Compound & Symmetry & Case & Functional & Result & measured \\
\hline
LiC$_{6}$ & No. 191 & -3% isotropic strain within the (0001) plane & DFT-PBEsol & lattice parameter a 4.180 Å; lattice constant c 3.667 Å; density ρ 2.364 g/cm³; average nearest-neighbor distance ⟨d$_{NN}$⟩ 1.521 Å; minimum first-shell distance around Li 2.304 Å; distance from Li to its farthest first-shell neighbor 2.304 Å & unstrained LiC6 (P6/mmm): a = 4.305 Å (X-ray powder diffraction) \\
dipraseodymium trioxide (Pr$_{2}$O$_{3}$) & No. 164 & -1.5% [1-100] uniaxial strain & DFT-PBEsol & lattice parameter a 3.745 Å; lattice constant c 5.884 Å; density ρ 7.572 g/cm³; average nearest-neighbor distance ⟨d$_{NN}$⟩ 2.326 Å; minimum first-shell distance around Pr 2.270 Å; distance from Pr to its farthest first-shell neighbor 2.630 Å & unstrained Pr2O3 (La2O3 type, P-3m1): a = 3.86, c = 6.018 Å; unstrained Pr2O3 (hexagonal, P-3m1): density 7.07 g/cm³ \\
cadmium metastannate (CdSnO$_{3}$) & No. 155 & - & DFT-PBEsol & lattice parameter a 5.581 Å; lattice constant c 14.42 Å; density ρ 7.151 g/cm³; average nearest-neighbor distance ⟨d$_{NN}$⟩ 2.115 Å & CdSnO3 (perovskite type, Pnma): density 7.615 g/cm³ (X-ray cell volume) \\
Mn2IrPd & C2/m & - & DFT-PBEsol & lattice parameter a 8.590 Å; cell length b 2.767 Å; lattice constant c 4.610 Å; density ρ 12.62 g/cm³; average nearest-neighbor distance ⟨d$_{NN}$⟩ 2.604 Å; interaxial angle β in the conventional cell 101.2 ° & - \\
Sn$_{2}$Ge$_{2}$SSe$_{2}$Te & No. 6 & at 4.5 gigapascals & rev-vdW-DF2 & lattice parameter a 4.335 Å; cell length b 3.981 Å; lattice constant c 21.83 Å; density ρ 6.173 g/cm³; average nearest-neighbor distance ⟨d$_{NN}$⟩ 2.635 Å; minimum first-shell distance around Se 2.538 Å & - \\
Sn$_{2}$Ni$_{2}$CuAg$_{3}$ & No. 6 & - & DFT-PBEsol & lattice parameter a 6.664 Å; cell length b 4.257 Å; lattice constant c 8.745 Å; density ρ 9.934 g/cm³; average nearest-neighbor distance ⟨d$_{NN}$⟩ 2.626 Å; interaxial angle β in the conventional cell 90.79 ° & - \\
VTaO$_{5}$ & No. 10 & at 5 gigapascals & DFT-r2SCAN & lattice parameter a 3.744 Å; cell length b 3.623 Å; lattice constant c 12.53 Å; density ρ 6.157 g/cm³; average nearest-neighbor distance ⟨d$_{NN}$⟩ 1.829 Å; minimum first-shell distance around O 1.732 Å & - \\
ZrHf$_{2}$CN$_{2}$ & No. 164 & - & DFT-PBEsol & lattice parameter a 3.220 Å; lattice constant c 7.884 Å; density ρ 11.46 g/cm³; average nearest-neighbor distance ⟨d$_{NN}$⟩ 2.274 Å; minimum first-shell distance around N 2.277 Å; distance from N to its farthest first-shell neighbor 2.283 Å & - \\